First-principles data

Within Boltzmann equation in PET-OMat, on a structure that the potential relaxed and DFT didn't, BaMgCrF7 (barium magnesium chromium fluoride) (No. 14) (temperature: 300) (remark: without scattering by spins) is found to have a bb component of the lattice thermal conductivity tensor at 300 K (BTE with MLIP force constants) of 1.37 W/(m·K) and a κL along c at 300 K (MLIP-BTE) of 1.67 W/(m·K). In3VO6 (indium vanadium oxide) (No. 148) (temperature: 300) was studied in Boltzmann equation in PET-OMat, on a structure that the potential relaxed and DFT didn't (remark: without scattering by spins), where its bb component of the lattice thermal conductivity tensor at 300 K (BTE with MLIP force constants) equals 7.98 W/(m·K) and its κL along c at 300 K (MLIP-BTE) equals 6.32 W/(m·K). GeMoO4 (No. 109) (temperature: 300) was studied in Boltzmann equation in PET-OMat, on a structure that the potential relaxed and DFT didn't (remark: without scattering by spins), where its bb component of the lattice thermal conductivity tensor at 300 K (BTE with MLIP force constants) equals 13.64 W/(m·K) and its κL along c at 300 K (MLIP-BTE) equals 25.46 W/(m·K). Sn3Te4 (tin telluride) (No. 166) (temperature: 300) was studied in Boltzmann equation in PET-MAD, on a structure that the potential relaxed and DFT didn't (remark: without scattering by electrons; metallic, and in good metals electrons carry most of the heat; the lattice part leaves out scattering by electrons, so may be too high), where its bb component of the lattice thermal conductivity tensor at 300 K (BTE with MLIP force constants) equals 2.41 W/(m·K) and its κL along c at 300 K (MLIP-BTE) equals 0.39 W/(m·K). Ba2GeSe (No. 63) (temperature: 300) was studied in Boltzmann equation in PET-MAD, on a structure that the potential relaxed and DFT didn't (remark: without scattering by electrons; metallic, and in good metals electrons carry most of the heat; the lattice part leaves out scattering by electrons, so may be too high), where its bb component of the lattice thermal conductivity tensor at 300 K (BTE with MLIP force constants) equals 1.63 W/(m·K) and its κL along c at 300 K (MLIP-BTE) equals 3.29 W/(m·K). CrTiSbO6 (No. 102) (temperature: 300, grain: 50) was studied in Boltzmann equation in PET-OMat, on a structure that the potential relaxed and DFT didn't (remark: without scattering by spins), where its bb component of the lattice thermal conductivity tensor at 300 K (BTE with MLIP force constants) equals 14.46 W/(m·K), its κL along c at 300 K (MLIP-BTE) equals 16.16 W/(m·K) and its average lattice thermal conductivity at 300 K for a grain size of 50 nm (BTE, machine-learning potential) equals 7.14 W/(m·K). Within Boltzmann equation in PET-OMat, on a structure that the potential relaxed and DFT didn't, CuMn2(PO4)2 (No. 2) (temperature: 300) (remark: without scattering by spins) is found to have a bb component of the lattice thermal conductivity tensor at 300 K (BTE with MLIP force constants) of 6.32 W/(m·K) and a κL along c at 300 K (MLIP-BTE) of 4.94 W/(m·K). CrP2O7 (No. 4) (temperature: 300) was studied in Boltzmann equation in PET-OMat, on a structure that the potential relaxed and DFT didn't (remark: without scattering by spins), where its bb component of the lattice thermal conductivity tensor at 300 K (BTE with MLIP force constants) equals 2.22 W/(m·K) and its κL along c at 300 K (MLIP-BTE) equals 2.83 W/(m·K).